Formula  Case  Functional  Remark  Segregation energy at the preferred site with respect to the substitutional position in bulk Mo (negative = exothermic) [eV]
Nb at the Σ3 (110) twist grain boundary in bcc Mo  one solute atom per 0.84 nm²  r2SCAN  this method missed its lab check  0.05
F segregant at the Ti-terminated Mo(110)/TiN(111) coincidence interface  one solute atom per 0.98 nm², with TiN strained 0.2% and -2.7% to fit a 14:13 surface-cell match at 0.8° rotation  RPBE  not checked against measurements; an idealized interface, with no sites tried inside the TiN  -2.58